Within HSE06, Pt4AuSn (space group P21/m) (remark: doubtful: it includes the strain energy of another functional's geometry) is found to have a formation energy of -0.28 eV/atom.